gaseous HfF2(NH2)⁻ (singlet, anion of: amidodifluorohafnium) was studied in ωB97X-D3(BJ), where its centre-to-ligand Hf–F distance equals 1.956 Å, its Hf–N separation equals 2.073 Å, its F-Hf-F bond angle equals 117 deg and its F–Hf–N angle equals 121 deg. Within ωB97X-D3(BJ), gaseous HfF3 (name: hafnium trifluoride) is found to have a centre-to-ligand Hf–F distance of 1.911 Å and a F-Hf-F bond angle of 120 deg.